DFT results

When CaCuSb (P-6m2, no. 187) is calculated with r2SCAN, the imaginary part of the interband dielectric function at 3 eV is 10 and the imaginary part of the interband dielectric function at 5 eV is 6.8.